Calculated properties

When HfCl4 adsorbed on a full inhibitor layer of phenol (bound by phenol → C6H5O* + ½ H2; 2.7 per nm²) on bare W(110) (1.48 nm² cell, gas at 10 Pa) is calculated with transition-state theory on rev-vdW-DF2//r2SCAN+rVV10 (remark: not checked against measurements; with estimated vibrations), the log10(θ) at adsorption-desorption equilibrium for the intact molecule, 250 °C, reactions ignored is -8.4. When the reaction [C5H14NSi]* + Hf(MeCp)2Me2 → Me* + [C5H14NSi]Hf(MeCp)2Me* (Hf(MeCp)2Me2 = dimethylbis(methylcyclopentadienyl)hafnium) at a full inhibitor layer of (dimethylamino)trimethylsilane (bound by SiMe3(NMe2) → SiC5H14N* + ½ H2; 1.9 per nm²) on clean Ru(0001) surface (1.57 nm² cell) is calculated with r2SCAN+rVV10 (remark: not checked against measurements; from a constrained structure, not a true saddle; the top may be a constrained point on the way into the layer), the ΔE‡ relative to the separated reactants is 0.38 eV. When the reaction O-H* + Hf(NO3)4 → O-Hf(NO3)3* + HNO3 at a full inhibitor layer of bis(dimethylamino)dimethylsilane (bound by SiMe2(NMe2)2 + H* → SiC4H12N* + C2H7N; 1.7 per nm²) on a-HfO2 (6.7 OH/nm²) (1.19 nm² cell) is calculated with r2SCAN+rVV10 (remark: not checked against measurements; an unconfirmed saddle; one patch of a glass that a learned potential made), the ΔE‡ relative to the separated reactants is -1.18 eV and the transition-state energy difference between the inhibited and uninhibited surfaces (inhibited − uninhibited, each at its best site) is 0.39 eV. We ran r2SCAN+rVV10 on the reaction Ru(C6H6)(chd) → C12H13Ru* + H* (by C-H scission; Ru(C6H6)(chd) = (benzene)(1,3-cyclohexadiene)ruthenium) on TiN(111) ending in a complete oxygen layer at the would-be nitrogen sites, with every third O atom bonded to H (0.93 nm² cell) (remark: this method missed its lab check on barriers; a higher saddle may lie on the way; a structure isn't fully relaxed; other bonds change too) and found that its E_a from the adsorbed state is 3.09 eV and its ΔE‡ relative to the separated reactants is 2.13 eV. When the reaction Si-H* + Hf(NEtMe)4 → Si-NEtMe* + HfH(NEtMe)3 (Hf(NEtMe)4 = tetrakis(ethylmethylamido)hafnium) on SiO2(101) in the α-cristobalite phase functionalized with Si-H groups at 4.9 nm⁻² (1.63 nm² cell, gas at 10 Pa) is calculated with transition-state theory on optB88-vdW//r2SCAN+rVV10 (remark: r2SCAN+rVV10 missed its lab check on sticking probabilities; an unconfirmed saddle; with estimated vibrations), the Arrhenius activation energy for reaction from the adsorbed state (250 °C) is 0.65 eV, the log k (base 10, k in s⁻¹) for the surface reaction from the adsorbed state at 250 °C is 2.5, the log10 of the rate constant of the reverse reaction in s⁻¹ at 250 °C is 11.1 and the log10 of the reaction probability at 250 °C is -8.1. When the reaction BuSH → SBu* + H* (by S-H scission, on the surface's metal atoms; BuSH = butanethiol) on distorted cubic TaN(100), bare (1.54 nm² cell, gas at 10 Pa) is calculated with transition-state theory on rev-vdW-DF2//r2SCAN+rVV10 (remark: this method missed its lab check on sticking probabilities; a structure isn't fully relaxed; its electronic state is in doubt; the ideal slab's distortion is peculiar to this cell), the Arrhenius activation energy for reaction from the adsorbed state (250 °C) is 0.04 eV, the log k (base 10, k in s⁻¹) for the surface reaction from the adsorbed state at 250 °C is 12.6, the log10 of the rate constant of the reverse reaction in s⁻¹ at 250 °C is 1.1 and the log10 of the reaction probability at 250 °C is 0.0. We ran r2SCAN+rVV10 on the reaction [C8H17O3P]H* + RuO4 → [C8H17O3P]RuO3(OH)* at a full inhibitor layer of octylphosphonic acid (bound by OctPO3H2 → PC8H18O3* + ½ H2; 5.4 per nm²), less one molecule per cell, on clean Cu(111) surface (1.48 nm² cell) (remark: not checked against measurements; the reference layer relaxed to a lower form) and found that its ΔE_rxn (separated reactants → adsorbed products) is -2.85 eV. We ran r2SCAN+rVV10 on the reaction [C12H28NSi]* + MoO2Cl2 → Cl* + [C12H28NSi]MoO2Cl* at a full inhibitor layer of (dimethylamino)dimethyl(octyl)silane (bound by SiMe2(nOct)(NMe2) → SiC12H28N* + ½ H2; 2.6 per nm²) on clean Mo(110) surface (1.54 nm² cell) (remark: not checked against measurements; the top may be a constrained point on the way into the layer) and found that its ΔE‡ relative to the separated reactants is 0.19 eV. We ran rev-vdW-DF2//r2SCAN+rVV10 on the reaction [C6H5N]H* + Zr(NMe2)4 → [C6H5N]Zr(NMe2)3* + HNMe2 (Zr(NMe2)4 = tetrakis(dimethylamido)zirconium) at a full inhibitor layer of aniline (bound by aniline + OH* → C6H6N* + H2O; 2.3 per nm²), less one molecule per cell, on hydroxylated monoclinic ZrO2(-111) with 4.5 bridging OH nm⁻² (1.33 nm² cell) (remark: not checked against measurements) and found that its ΔE‡ relative to the separated reactants is -0.41 eV, its E_a from the adsorbed state is 1.18 eV, its ΔE_rxn (separated reactants → adsorbed products) is -1.54 eV and its reaction energy between isolated reactants and isolated products is -2.05 eV. We ran transition-state theory on HSE06-D3(BJ)//r2SCAN+rVV10 on the reaction MoCl5 → MoCl4* + Cl* at a full inhibitor layer of (dimethylamino)dimethyl(3,3,3-trifluoropropyl)silane (bound by SiMe2(C2H4CF3)(NMe2) + H* → SiC5H10F3* + C2H7N; 1.8 per nm²) on amorphous Al2O3 with 7.2 OH per nm² (1.11 nm² cell, gas at 10 Pa) (remark: not checked against measurements; an unconfirmed saddle; one patch of a glass that a learned potential made; other bonds change too; the slab has a lower form; with estimated vibrations) and found that its Arrhenius activation energy for reaction from the adsorbed state (400 °C) is 0.97 eV, its log k (base 10, k in s⁻¹) for the surface reaction from the adsorbed state at 400 °C is 5.9 and its log10 of the forward rate per site in s⁻¹ at 400 °C, ignoring the reverse reaction is -3.0.